Al₃B₂P₅ [Imm2, orthorhombic] by HSE06 hybrid DFT → calculated band gap E_g 1.29 eV
Sr₃CaZn₂N₃Cl₃ [Cm, monoclinic] by HSE06 hybrid DFT (remark: doubtful: it includes the strain energy of another functional's geometry) → energy relative to the composition-weighted average of SrCaNCl and SrZnNCl in their R3m forms -55.75 meV/atom
Bi₄S₅Te [C2/m, monoclinic] by PET-OMAD-S (machine-learned potential) → isotropic shear modulus μ (Hill approximation) 13.35 GPa, isotropic Young's modulus in the Voigt–Reuss–Hill (VRH) scheme 32.92 GPa, Poisson's ratio (Voigt–Reuss–Hill average) 0.233, v_L (polycrystal) 2.488 km/s, v_t (polycrystal) 1.468 km/s, Debye characteristic temperature from elastic data 155.7 K
LaYPd2 [Fm-3m] by PET-OMat-S (machine-learned potential) → bulk modulus K 77 GPa
TaTiW₆ [P4/mmm, tetragonal] by r2SCAN meta-GGA → mass density 17.24 g/cc, average nearest-neighbour interatomic distance 2.749 angstrom, cell parameter a 4.491 angstrom, cell length c 6.358 angstrom, average distance from the Ti site to its 8 nearest neighbors 2.746 angstrom
Ga2Al2BP5 [R3m] by mBEEF (remark: doubtful: it includes the strain energy of another functional's geometry) → E_f -0.42 eV/atom
ZrPdLi [Fmm2, orthorhombic] by DFT-LDA → DOS near E_F (about ±0.4 eV) 0.719 states/eV per atom
ZrVSn [P4/nmm, tetragonal] by r2SCAN meta-GGA → atomic volume 19.5 Å³/atom
YTiIrZn [F-43m, cubic] by DFT (PBEsol) (remark: without LO-TO splitting) → highest-frequency Γ mode without LO–TO splitting 216 cm-1
NaRhSe2 [P-3m1] by LDA+SOC → hole effective mass (harmonic mean over directions) 1.540 mₑ
Hf₃TiZr₄N₂ [Fmmm, orthorhombic] by HSE12 → DOS near E_F (about ±0.4 eV) 0.635 states/eV per atom, energy relative to the composition-weighted average of Hf₂Zr₂N and Ti₂Zr₂N in their P4/mmm forms 8.107 meV/atom
TaW2 [Cmme] by DFT (PBEsol) → resistivity ρ at 300 K 6.7 μΩ-cm
NaZnIrH₆ [F-43m, cubic] by MACE-MPA-0 (machine-learned potential) → atomic volume 8.5 Å³/atom
MgBeGe2P4 [I-4], -3.6% biaxial strain in the (001) plane, other dimensions held by r2SCAN meta-GGA (remark: without LO-TO splitting) → highest-frequency Γ mode without LO–TO splitting 596 cm-1
Al₄P₂AsSb [R3m, rhombohedral] by r2SCAN meta-GGA → lowest optical-branch frequency at the BZ center (negative for an imaginary mode) 55.27 cm-1, mean κ_lat (T = 300 K) 31.99 W/(m·K), in-plane (⊥ c) lattice thermal conductivity at 300 K 40.64 W/(m·K), direction-averaged lattice contribution to the thermal conductivity at 300 K with every element isotopically pure 32.27 W/(m·K)
Mg₆TeS₄Se [Cm, monoclinic] by AK13 (remark: doubtful) → hole effective mass (harmonic mean over directions) 1.740 mₑ